With DFT (PBEsol), we obtain for rs-AlN with 4.17 cation% Ga and 4.17 cation% Gd (zero stress, one Al44Ga2Gd2N48 special quasirandom structure (SQS)) (remark: the same calculation in r2SCAN+rVV10 missed its lab check) an energy above the wurtzite phase of 283.0 meV per formula unit. With DD-RSH-CAM, we obtain for Cr on Mg's site in MgZn3Se4 (P-43m) (an ordered alloy) (remark: this method missed its lab check on levels) a free-to-bound emission linewidth at 300 K (electron capture in charge state +1) of 0.37 eV. With r²SCAN+rVV10, we obtain for the reaction N-H* + N-B(NH2)2* → (N)2B(NH2)* + NH3 (condensation; following N-H* + BCl3 → N-BCl2* + HCl and then N-BCl2* + NH3 → N-BCl(NH2)* + HCl and then N-BCl(NH2)* + NH3 → N-B(NH2)2* + HCl; the grafted B is bonded to one NH of the surface) on β-Si3N4(0001) surface with 6.0 NH2/nm² and 6.0 NH/nm² (calculated in a cell of 1.50 square nanometers) (remark: the saddle covers only part of the step; charges from the smooth valence density) a Bader charge Q_B (reacting H, TS) of 0.53 e and a Bader charge Q_B (reacting B, TS) of 2.25 e. With RPBE//r²SCAN+rVV10, we obtain for the reaction Zn-O-H* + SiCl4 → Zn-O-SiCl3* + HCl (next cycle's ligand exchange; following O-H* + ZnMe2 → O-ZnMe* + CH4 and then O-ZnMe* + H2O → O-Zn(OH)* + CH4; the grafted Zn is bonded to one O and one OH of the surface) on α-cristobalite SiO2(101) at a hydroxyl coverage of 4.9 nm⁻² (one OH per silanol Si) (calculated in a cell of 1.63 square nanometers) (remark: not checked against measurements; other bonds change too) an overall reaction energy ΔE (isolated reactants → isolated products) of -0.15 eV, an energy of the adsorbed products relative to the separated reactants, prior to desorption of -0.17 eV and an energy required to desorb the gaseous product of 0.01 eV. Calculations on the reaction Co(Me-amd)2* → Co(CH3NC(CH3)NCH2)(Me-amd)* + H* on Co/Si-terminated CoSi(100) precovered with 14.1 Si per nm² (1.56 nm² cell, Me-amd: N,N'-dimethylacetamidinate) with rev-vdW-DF2 (remark: this method missed its lab check on clean surfaces' barriers; the surface itself rearranges) yield an activation barrier relative to the adsorbed reactant of 1.38 eV and an apparent activation energy relative to the gas-phase reactant of -2.63 eV. Calculations on an Er atom occupying a Ba lattice site in tetragonal BaTiO3 with DD-RSH-CAM (remark: the perfect host is probably unstable at 0 K; a further charge may be stable; this method missed its lab check) yield a maximum stable charge state of 1 e and a lowest stable net charge of 0.00 e. Calculations on a supported Mn5 cluster on the bare (10-10) facet of ZnO in the wurtzite (B4) structure (without surface reaction) with rev-vdW-DF2 (remark: the same calculation in r2SCAN+rVV10 missed its lab check; the flat form isn't level) yield a total energy difference, heaped or upright configuration minus flat-lying configuration of 0.32 eV. With HSE06 ΔSCF on r²SCAN+rVV10 geometries, we obtain for a C atom (bonded to 3 H and In; one of 3 alike) of intact adsorbed InMe3 on hydroxyl-covered anatase TiO2(001) with a terminal OH density of 4.7 × 10¹⁴ cm⁻² (θ = 0.78 nm⁻²) (remark: not checked against measurements; the real surface's full reconstruction is left out) a C 1s core-level shift relative to C bonded to 3 H and In in gas-phase InMe3 of -0.84 eV. Calculations on a Zn atom (bonded to 4 O; 3.18 Å from the defect) at an O vacancy (charge 0; the missing O was bonded to 2 In, 1 Ga and 1 Zn; nearest metals In at 2.3 Å, In at 2.4 Å, Zn at 2.5 Å, Ga at 3.0 Å and Zn at 3.2 Å) in amorphous indium gallium zinc oxide with an atomic ratio of In:Ga:Zn = 2:1:3 with HSE06 on r²SCAN geometries (remark: such values missed their lab check; a learned potential made the glass) yield a C_Q (e²qQ/h) of ⁶⁷Zn of -17.7 MHz. With HSE06 hybrid DFT, we obtain for an added S atom (bonded to 1 O at 1.64 Å, 1 In at 2.69 Å and 2 Hf at 2.71 to 2.74 Å; 2.6 Å into the amorphous HfO2 from the interface) at an O vacancy with added S (charge +2; 2.6 Å into the amorphous HfO2 from the interface) in a stack of amorphous HfO2 on amorphous In2O3 (remark: one small model of the interface; includes a wider rearrangement of the stack) an IAO atomic charge of sulfur in the electronic ground state of 0.18 e. Calculations on the band of the antisymmetric Al-O stretch of O bonded to three Al (one mode per cell) at the reacting site after the step O-SiMe3* + Al2Me6 → O-Al2Me5* + SiMe4 (earlier: SiMe3(NMe2) binds at O-H and loses NMe2 as HNMe2) on α-Al2O3(0001) (hydroxylated, bridging OH: 15.3 nm⁻²) (cell covering 1.4 square nanometres) with rev-vdW-DF2 (remark: such values missed their lab check in r2SCAN+rVV10; the product may have lower forms) yield a harmonic normal-mode frequency of 760 cm^-1. Calculations on an N atom (in C8H24N4Ta; bonded to 2 C and Ta; one of 3 alike) of the adsorbed product of the step O-H* + Ta(NMe2)5 → O-Ta(NMe2)4* + HNMe2 on a-HfO2 with OH coverage of 6.7 nm⁻² (θ = 0.84 nm⁻²) with r²SCAN ΔSCF on r²SCAN+rVV10 geometries (remark: its lab check passed, but had no case like this; one small patch, and a learned potential made the glass; the product may have lower forms) yield a N 1s binding energy (referenced to the vacuum level of the adsorbate-free surface, calibrated to one measured line) of 402.75 eV. Calculations on the reaction Si-N + H2S → Si-SH + H-N of one molecule with one Si-N bond in amorphous Si2N2O (at one 1.75 Å bond picked as typical, with the attacked Si bonded to 1 O and 3 N, and the leaving N to 3 Si at angles of 87° and 134° to the bond) with rev-vdW-DF2 on r²SCAN+rVV10 geometries (remark: barely checked against measurements; a learned potential made the glass; probably about 0.2 eV too low, to judge by coupled cluster on molecules; the attacked bond doesn't fully break) yield a transition-state energy relative to the gas-phase molecule and pristine glass of 3.59 eV and a barrier to reaction from the molecule's energetically most favourable state beside the bond of 3.50 eV. Calculations on antipolar orthorhombic (Pbca) ZrO2 with Zn on 3.12% of the cation sites and compensating vacancies on 1.56% of the O sites (clamped to the polar phase's (111) plane at 0% biaxial strain, in its own lowest orientation, one quasi-random Zr31ZnO63 cell) with DFT (PBEsol) (remark: not checked against measurements) yield a shortest edge length of the pseudo-cubic unit cell of 5.033 Å, an intermediate pseudocubic lattice constant of 5.082 Å and a largest pseudocubic lattice parameter of 5.253 Å. Calculations on the band of the symmetric Si-O stretch of O bonded to C and Si (the higher in wavenumber of 2 such; one mode per cell) at the reacting site after the step Si-H* + SiPh(OMe)3 → Si-SiPh(OMe)2* + MeOH on H-terminated Si(100)-(2×1) (one H per dimer atom) (cell covering 1.2 square nanometres) with r²SCAN+rVV10 (remark: the product may have lower forms) yield a mean length of the bonds involved in the stretch of 1.642 Å, a k_∥ (Cartesian, interatomic, along the bond) of 24.1 eV/Å² and a weight of the assigned motion in the band of 40 %. Calculations on an O atom (bonded to 4 In; 3.38 Å from the defect) at interstitial H (charge +1; as a hydroxyl; nearest metals In at 2.7 Å, In at 2.7 Å, In at 2.7 Å, In at 3.2 Å and In at 3.8 Å) in amorphous In2O3 with LAK on r²SCAN geometries (remark: such values missed their lab check; a learned potential made the glass; the structure isn't a minimum in HSE06) yield a nuclear quadrupole coupling constant C_Q of ¹⁷O of -1.66 MHz. Calculations on the aqueous cleavage of the Si-O bond of Si(NH2)3-OSiH3 (a cluster model of silicon oxynitride) by HO2⁻ (keeping its O-O bond) (1 M etchant, 3 more waters treated explicitly, associative channel) with LC-ωPBE-D3(BJ)/SMD//B3LYP-D4 (remark: this method missed its lab check; the change with temperature is unreliable; probably overstates the barrier, as another protonated group would leave first) yield a lg(k/s⁻¹) per bond from Eyring theory at 80 °C and c(etchant) = 1 mol/L of 2.4. With r2SCAN meta-GGA, we obtain for In-Gd codoped zincblende AlN with 16.7% and 16.7% of the cations replaced, respectively (zero stress, one Al32In8Gd8N48 special quasirandom structure (SQS)) (remark: not checked against measurements) a lattice constant a of 4.626 Å. With LAK on r²SCAN geometries, we obtain for an O atom (bonded to 1 In and 2 Zn at 1.89 to 2.09 Å) in amorphous indium gallium zinc oxide with an atomic ratio of In:Ga:Zn = 1:1:4 (undefected host, quenched structure no. 5) (remark: such values missed their lab check; a learned potential made the glass) a nuclear quadrupole coupling constant C_Q of ¹⁷O of 2.07 MHz. Calculations on two layers of pseudomorphic Cu on Pt(111) with DFT (PBEsol) (remark: the added element's arrangement is assumed) yield an E_d − E_F (outermost-layer Cu atoms) of -2.22 eV. With r²SCAN+rVV10, we obtain for the reaction Si-O + HCl → Si-Cl + H-O of one molecule with one Si-O bond in a-Zn2SiO4 (for one 1.61 Å Si–O bond chosen for a low-energy transition state, attacked Si bonded to 4 O, leaving O bonded to 1 Si and 2 Zn at 100° and 163° to that bond) (remark: a learned potential made the glass; other bonds change too; the molecule splits at another bond first) a ΔZPE of reaction (vs. free molecule + bare glass) of 0.16 eV. With LAK on r²SCAN geometries, we obtain for an In atom (bonded to 5 O at 2.06 to 2.22 Å) in amorphous In-Ga-Zn oxide (In:Ga:Zn = 3:1:1) (defect-free, quenched sample 7) (remark: such values missed their lab check, which had only other elements; a learned potential made the glass) a ¹¹⁵In C_Q of 290 MHz. Calculations on adsorbed Si2Cl6 on Si-terminated TaSi2(10-12) carrying 15.7 pre-adsorbed F per nm² (1.53 nm² of surface per periodic cell) with optB88-vdW//rev-vdW-DF2 (remark: the same calculation in rev-vdW-DF2 missed its lab check on clean surfaces; the surface itself rearranges; the layer rearranges into a lower form than its reference; the layer has a lower arrangement that the search missed; the search may have missed a lower arrangement of the layer; may include a further rebuilding of the surface) yield an adsorbate binding energy (negative = attractive) of -0.62 eV and a ΔE_ads relative to the clean surface (positive = weaker adsorption) of 0.05 eV. With RPBE on rescaled r²SCAN geometries, we obtain for an added chlorine atom in amorphous Mo2C (single-cell result, most stable binding site, local environment Mo 2.35, 2.40, 2.42, 2.47, 2.52 Å, without zero-point energy) (remark: not checked against measurements; a site's energy may be too low, if the glass itself settled; a most stable site has a host atom moved to another place, and a lower one may have been missed; a learned potential made the glass) an incorporation energy per atom at the most stable site (Cl2 gas reference) of 1.03 eV. With r2SCAN meta-GGA, we obtain for magnesium substituted for silicon at the (131) twin boundary in C54-structured TiSi2 (one solute atom per 0.73 nm², Miller indices for the setting with short a, intermediate b and long c) (remark: not checked against measurements) an E_seg at the most stable segregation site, relative to a substitutional site in bulk TiSi2 (negative if bound) of -0.70 eV. With r²SCAN-D4//rev-vdW-DF2, we obtain for solid Fe(C8H7F3NOS)2(OtBu) (C8H7F3NOS has SMILES Cc1nc(C=C([O-])C(F)(F)F)sc1C) (molecular crystal, space group P-1, 2 formula units per primitive cell) (remark: the same calculation in rev-vdW-DF2 missed its lab check on differences between like compounds) a subl. enthalpy (298 K) of 162.7 kJ/mol. With r²SCAN with half a core hole, we obtain for an O atom (neighbours Ga at 1.82 Å (which has 4 O), Ga at 1.94 Å (5 O), Zn at 1.99 Å (4 O)) in amorphous InGaZnO4 (cooled at 270 K/ps) (defect-free, quenched sample 8, 1 eV broadening, energy scale calibrated to ZnO's measured peak) (remark: not checked against measurements; a learned potential made the glass) an O K-edge σ_abs at peak 1 of 4 of 1.17 Mb, an O K-edge absorption cross section at the 2nd of 4 peaks of 0.79 Mb, an O K-edge NEXAFS cross section at the 3rd of 4 maxima of 0.68 Mb and a σ_abs at the 4th of 4 O K-edge maxima of 0.83 Mb. With RPBE on rescaled r²SCAN geometries, we obtain for a free-standing 0.42 nm diameter [0001] nanowire of Ni2Al3 (P-3m1) (5 atoms per repeat, as Al3Ni2) (remark: run without spin, though it may be magnetic) a N(E_F) of 0.850 states/(eV atom). With r2SCAN meta-GGA, we obtain for an O atom (bonded to 1 In and 2 Ga; 2.83 Å from the defect) at interstitial H (charge -1; as a hydroxyl; nearest metals Ga at 2.4 Å, Ga at 2.5 Å, In at 2.6 Å, Ga at 2.8 Å and In at 3.2 Å) in amorphous indium gallium zinc oxide with an atomic ratio of In:Ga:Zn = 2:3:1 (remark: not checked against measurements; a learned potential made the glass; the structure isn't a minimum in HSE06; metals trap two of the electrons, and in HSE06 such forms are almost never as stable as charge +1; without the cell's charged background, about 0.2 eV higher per unit of positive charge; with the core hole its sign may differ) an initial-state O 1s binding energy relative to the average for oxygen in the defect-free film of 0.09 eV and an initial-state chemical shift of the O 1s XPS binding energy from the same atom's defect-free value of -0.48 eV. Calculations on a C atom occupying an O lattice site next to a Sc atom occupying a Zr lattice site in monoclinic ZrO2 (P21/c, #14) (charge +1, spin 1, on the O site with 3 Zr at a mean 2.09 Å, about C1 symmetry, nucleus: O with 1 C at 1.31 Å, 1 Sc at 2.18 Å and 2 Zr at 2.22 to 2.86 Å, 1.31 Å from the atom with the most spin) with HSE06 hybrid DFT yield a net p-electron spin within the atom's projector augmented-wave sphere of 0.195 electrons. Calculations on an O atom (bonded to 3 In and 1 Ga at 2.02 to 2.37 Å) in non-crystalline In-Ga oxide of metal composition In:Ga = 3:1 (undefected host, quenched structure no. 6) with r²SCAN with semicore states (remark: such values missed their lab check; a learned potential made the glass) yield a nuclear quadrupole coupling constant C_Q of ¹⁷O of 2.46 MHz. Calculations on inward diffusion of N at the Al-terminated Al3Ti(110) surface (the most weakly bound atom of an adsorbed layer of 5.7 N atoms/nm² (4 per cell), with the others left on the surface, from its most stable site on the surface to that up to 2.15 Å deep) with rev-vdW-DF2 (remark: not checked against measurements) yield an overall barrier height excluding zero-point energy of 0.44 eV, a ΔE_ZPE (transition state minus initial state) of -0.01 eV and a rate prefactor ν at 300 °C of 6.5e+12 s⁻¹.